Computed values

short-circuited Ru(0001)/wurtzite AlN(0001)/Ru(0001) capacitor, 8 cation planes thick, hcp Ru strained to fit the film, abrupt single-domain model, with 1/3 N removed for each outermost cation at its top interface / LDA on r²SCAN+rVV10 geometries (remark: not checked against measurements; a band edge may be pinned at the Fermi level) / change in mean electron barrier of both interfaces on polarization reversal (P$_{up}$ − P$_{down}$): -1.01 eV
short-circuited Mo(110)/HfO$_2$(001)/Mo(110) capacitor with a polar Pca2_1 film, 8 cation planes thick, bcc Mo strained to fit the film, abrupt single-domain model, polarization counted from cubic fluorite, with 1 O added for each outermost cation at its top interface / LDA on r²SCAN+rVV10 geometries (remark: not checked against measurements) / change in mean electron barrier of both interfaces on polarization reversal (P$_{up}$ − P$_{down}$): -0.38 eV